Computed values

gaseous W(C2Me2)(CO)4⁻, doublet, anion of: (2-butyne)tetracarbonyltungsten by ωB97X-D3(BJ) => shortest W–C bond length (central atom to ligand) 2.025 Å, longest W(center)–C(ligand) distance 2.105 Å, smallest C–W–C valence angle 80 deg, max. bond angle C-W-C 136 deg, smallest C-W-C2Me2 angle 112 degrees, largest C-W-C2Me2 angle 117 degrees
gaseous W(C2H4)(CO)4, name: tetracarbonyl(ethylene)tungsten by ωB97X-D3(BJ) => shortest W–C bond length (central atom to ligand) 1.976 Å, longest W(center)–C(ligand) distance 2.287 Å, smallest C–W–C valence angle 85 deg, max. bond angle C-W-C 164 deg, smallest C-W-C2H4 angle 98 degrees, largest C-W-C2H4 angle 134 degrees
gaseous WCp2H⁺, triplet, cation of: bis(cyclopentadienyl)hydridotungsten by ωB97X-D3(BJ) => shortest W–C bond length (central atom to ligand) 2.306 Å, longest W(center)–C(ligand) distance 2.323 Å, r(W-H) (center to ligand) 1.698 Å, θ(Cp-W-Cp) 155 deg, ∠(Cp_cent–W–H) 102 deg